DFT results

a photodiode's simulation (drift-diffusion, with HSE06's gap and AMSET on r²SCAN's bands) run on ordered Ga0.75Al0.25N (P3m1, #156), wavelength: 670, thickness: 2500, diameter: 30, bias: 5, gap: HSE06, bands: semilocal finished: quantum efficiency at a wavelength of 670 nm = 0.00 %, bandwidth-efficiency product (BEP) = 0.00 GHz